## a-In–Ga–Zn–O with cation ratio In:Ga:Zn = 3:1:2, O atom (of a hydroxyl; neighbours Ga at 1.91 Å (which has 4 O), Zn at 1.92 Å (4 O); H at 0.988 Å; 0.99 Å from the defect) at interstitial H (charge +1; as a hydroxyl; nearest metals Zn at 2.2 Å, Ga at 2.5 Å, Ga at 2.8 Å, Zn at 2.8 Å and In at 3.0 Å), 1 eV broadening, energy scale calibrated to ZnO's measured peak
LAK with a full core hole on r2SCAN geometries results
remark: such values missed their lab check; a learned potential made the glass
leading-edge position of the O K-edge XAS at σ_abs = 0.25 Mb: 533.62 eV
intensity-weighted mean energy of the O K-edge absorption (528–548 eV): 539.46 eV
O K-edge absorption peak energy (single peak): 538.2 eV

## wet-chemical oxidation of the Ge-Si bond in SiGe (Ge(SiH3)(OH)2-SiH3 cluster) by F⁻-containing aqueous H2O2, 3 further explicit waters, etchant at 1 mol/L, its parts already together, multistep oxidation
ωB97M-V/C-PCM//B3LYP-D4 results
remark: this method missed its lab check; no saddle was found, so a constrained structure stands in for it
relative Gibbs energy of TS1 (Si-F formation, 25 °C, separated reactants taken as zero): 39.4 kJ/mol